Calculated properties

Formula  System  Method  Remark  C_Q (e²qQ/h) of ¹⁷O [MHz]  Quadrupole asymmetry parameter η
amorphous InGaZnO4  O atom (bonded to 3 In and 1 Ga; 3.67 Å from the defect) at interstitial H (charge -1; as H on metal; nearest metals Ga at 1.6 Å, In at 2.5 Å, In at 2.8 Å, In at 3.1 Å and Ga at 3.2 Å)  r²SCAN  such values missed their lab check; a learned potential made the glass; usually not the lowest form at this charge  1.61  0.82